Compound, measured, Functional, Result
benitoite (BaTiSi₃O₉), -, LDA, computed VBM–CBM gap 3.40 eV
orthorhombic lanthanum ferrite, "saturation moment per atom 0.0088 μB (orthorhombic perovskite, single crystal, in a saturating field, weak ferromagnetic moment of canted antiferromagnet, bulk)", optB86b-vdW, magnetization M 0.60 μ_B/atom